Calculations on the (11-20) surface of wurtzite MgTe [P63mc] (16.0 Å film) with HSE06 yield an ionization potential of 6.43 eV.
With PBE+D3(BJ), we obtain for a sheet of InSbSe3 [R3m] (2 layers) (remark: doubtful) an ionization potential of 4.92 eV.
With GGA-PBEsol, we obtain for the (100) surface of ZrTiO4 [I-4m2] (3.9 Å film) an ionization potential of 7.20 eV.
Calculations on a nanosheet of 1T-PtS2 (2 layers) with rev-vdW-DF2 yield an ionization potential of 5.84 eV.
With GGA-PBEsol, we obtain for the zinc blende CuCl (110) surface (11.2 Å film) an ionization potential of 5.43 eV.
Calculations on the tetragonal CdBaSbF (100) surface [P4/nmm] (6.8 Å film) with r²SCAN yield an ionization potential of 3.28 eV.
With r2SCAN+rVV10, we obtain for the tetragonal ThCl4 (110) surface [I41/amd] (9.0 Å film) an ionization potential of 8.54 eV.
Calculations on the tetragonal In3ScTe4 (100) surface [I-42m] (12.4 Å film) with HSE06 yield an ionization potential of 5.19 eV.
Calculations on the (001) surface of Ag4WO4 [I4/mmm] (7.3 Å film) with revTPSS yield an ionization potential of 4.95 eV.
With HSE06@PBE, we obtain for the cubic BAs (110) surface (20.4 Å film) an ionization potential of 5.41 eV.
With r²SCAN, we obtain for the trigonal ordered Mg0.5Zn0.5O (11-20) surface [P3m1] (8.2 Å film) an ionization potential of 5.78 eV.
With GGA-PBEsol, we obtain for a nanosheet of Y2Te2Se an ionization potential of 5.72 eV.
Calculations on a nanosheet of m-GaTe (1 layer) with optB88-vdW yield an ionization potential of 4.61 eV. In the lab, GaTe (C2/m) shows an ionisation energy of 4.95 eV.
With HSE06, we obtain for Ge_{In} (site 2 of 2) in a sheet of Ga2InSe3 (16.7% Ge) (remark: doubtful: the k-mesh, or the interpolation on it, may be too coarse) an ionization potential of 4.05 eV.
Calculations on the tetragonal WMgSr2O6 (100) surface (11.1 Å film) with r²SCAN yield an ionization potential of 5.58 eV.
With r²SCAN, we obtain for the (11-20) surface of MgZn2Te3 [P3m1] (4.4 Å film) an ionization potential of 5.83 eV.
Calculations on a sheet of InGaS2 [R3m] (1 layer) with HSE06@PBE (remark: doubtful) yield an ionization potential of 7.08 eV.
Calculations on a nanosheet of Bi2Sb2SeSTe4 with r2SCAN+D3(BJ) (remark: doubtful) yield an ionization potential of 5.95 eV.
Calculations on the (11-20) surface of In2GaAl2As5 [R3m] (8.3 Å film) with GGA-PBEsol yield an ionization potential of 5.14 eV.
With HSE06@PBE, we obtain for the α-cristobalite SiO2 (001) surface (7.1 Å film) an ionization potential of 9.50 eV. In the lab, SiO2 (amorphous) shows an ionisation energy of 9.4 eV.
With PBEsol+D3(BJ), we obtain for the rhombohedral TlAgSe2 (11-20) surface [R3m] (8.7 Å film) an ionization potential of 5.22 eV.
Calculations on the (100) surface of RbCuTe [P4/nmm] (9.4 Å film) with GGA-PBEsol yield an ionization potential of 2.92 eV.
With WC, we obtain for the cubic CdF2 (111) surface (9.3 Å film) an ionization potential of 8.22 eV. Experiment gives CdF2 (Fm-3m) an ionisation energy of 11.7 eV (photoemission threshold, Ar-sputtered and annealed surface, UPS).
Calculations on the (100) surface of matlockite-type BaFCl [P4/nmm] (8.9 Å film) with LDA yield an ionization potential of 6.60 eV.